Calculated properties

compound, case, method, remark, Al 2p3/2 core-level shift with respect to the substrate line [eV]
"hydroxylated α-Al2O3(0001), with 15.3 bridging OH per nm²", "surface Al atom (bonded to 5 O, and to F of the adsorbate; 1.3 Å below the adsorbate-free surface's top heavy atom) beside reacted PF5 (split into F4HOP (with OH from the slab, with no bond to the surface) and F (on Al)), coverage 0.73 per nm²", PBEsol ΔSCF on r2SCAN+rVV10 geometries, "its lab check passed, but had no case like this; other products may be lower", 0.51
clean NiAl(110) surface, "surface Al atom (bonded to 6 Ni and 4 Al, and to C of the adsorbate; level with the adsorbate-free surface's top heavy atom) beside reacted InMe3 (split into C2H6In (on Al and Ni) and CH3 (on Al and Ni)), adsorbed at an areal density of 1.08/nm²", PBEsol ΔSCF on r2SCAN+rVV10 geometries, "its lab check passed, but had no case like this; other products may be lower", 0.25